Simulation summary

In experiments on Nb3Ge (Pm-3n), the longitudinal speed of sound is 5.78 km/s (300 K), the transverse speed of sound is 2.9 km/s (300 K) and the Debye temperature is 302 K (calorimetric, crystalline, low-temperature limit). With PET-OMat-S (machine-learned potential), we obtain for A15 Nb3Ge (Pm-3n) a longitudinal speed of sound in a polycrystal of 5.383 km/s, a transverse speed of sound in a polycrystal of 2.727 km/s and an elastic Debye temperature of 352.0 K. With DFT-PBEsol, we obtain for Ge3Hf2SiTa4 (Amm2) a longitudinal speed of sound in a polycrystal of 5.065 km/s, a transverse speed of sound in a polycrystal of 2.924 km/s and an elastic Debye temperature of 378.8 K. With DFT-PBEsol, we obtain for InPbPd (Ima2) a longitudinal speed of sound in a polycrystal of 3.380 km/s, a transverse speed of sound in a polycrystal of 1.661 km/s and an elastic Debye temperature of 200.5 K. With MACE-MPA-0 (machine-learned potential), we obtain for BiInNi (F-43m) a longitudinal speed of sound in a polycrystal of 3.283 km/s, a transverse speed of sound in a polycrystal of 1.669 km/s and an elastic Debye temperature of 197.3 K. Calculations on AlGa2InP3Sb (Pm) with PET-OMat-S (machine-learned potential) yield a longitudinal speed of sound in a polycrystal of 5.068 km/s, a transverse speed of sound in a polycrystal of 2.874 km/s and an elastic Debye temperature of 328.5 K. Calculations on CdCuP4Si2 (I-4) with DFT-PBEsol yield a longitudinal speed of sound in a polycrystal of 5.763 km/s, a transverse speed of sound in a polycrystal of 2.675 km/s and an elastic Debye temperature of 335.3 K. With PET-OMat-S (machine-learned potential), we obtain for MgZrCo2 (Fm-3m) a longitudinal speed of sound in a polycrystal of 5.731 km/s, a transverse speed of sound in a polycrystal of 3.179 km/s and an elastic Debye temperature of 430.9 K. Calculations on BiSbSc8Se6 (Cmmm) with DFT-PBEsol yield a longitudinal speed of sound in a polycrystal of 4.946 km/s, a transverse speed of sound in a polycrystal of 2.740 km/s and an elastic Debye temperature of 328.5 K. With DFT-PBEsol, we obtain for V10CuAu (C2/m) (remark: doubtful: it relaxed to a cell whose proportions differ from the given one's by over 8%) a longitudinal speed of sound in a polycrystal of 6.035 km/s, a transverse speed of sound in a polycrystal of 3.003 km/s and an elastic Debye temperature of 425.4 K. With PET-MAD-S 1.6 (machine-learned potential), we obtain for MoV (Pm-3m) a longitudinal speed of sound in a polycrystal of 5.511 km/s, a transverse speed of sound in a polycrystal of 2.764 km/s and an elastic Debye temperature of 378.7 K. Calculations on Al2In4N4SbP (Cm) with DFT-PBEsol yield a longitudinal speed of sound in a polycrystal of 5.369 km/s, a transverse speed of sound in a polycrystal of 2.793 km/s and an elastic Debye temperature of 358.4 K. With N12, we obtain for Mg2CdHgSe4 (Cm) a longitudinal speed of sound in a polycrystal of 3.651 km/s, a transverse speed of sound in a polycrystal of 1.773 km/s and an elastic Debye temperature of 197.1 K. With DFT-PBEsol, we obtain for CdK2P2Rb2 (R3m) a longitudinal speed of sound in a polycrystal of 3.147 km/s, a transverse speed of sound in a polycrystal of 1.680 km/s and an elastic Debye temperature of 167.4 K. Calculations on Cd4S5SeZn2 (P1) with DFT-PBEsol yield a longitudinal speed of sound in a polycrystal of 4.364 km/s, a transverse speed of sound in a polycrystal of 2.094 km/s and an elastic Debye temperature of 245.6 K. Experiment gives KTaO3 (Pm-3m) a Debye temperature of 594 K (cubic perovskite, from elastic constants, low-temperature limit). Calculations on cubic potassium metatantalate with DFT-PBEsol yield a longitudinal speed of sound in a polycrystal of 7.305 km/s, a transverse speed of sound in a polycrystal of 4.282 km/s and an elastic Debye temperature of 605.6 K. Calculations on Co3IrNi (Cm) with DFT-PBEsol yield a longitudinal speed of sound in a polycrystal of 5.831 km/s, a transverse speed of sound in a polycrystal of 3.210 km/s and an elastic Debye temperature of 472.7 K.